When a shorted capacitor of polar (Pca21) Hf0.5Zr0.5O2 (001) between Mo(110) electrodes (8 cation planes thick, ordered alloy, bcc Mo strained to fit the film, abrupt single-domain model, polarization counted from cubic fluorite, with Y in place of all the outermost cations and 1/2 O removed for each outermost cation at its top interface, polarized away from the top interface, planes counted from the interface that the polarization points away from) is calculated with r²SCAN+rVV10 (remark: not checked against measurements), the density of states at the Fermi level in cation plane 7 is 0.0085 per eV per cation and the density of states at the Fermi level in cation plane 8 is 0.18 per eV per cation.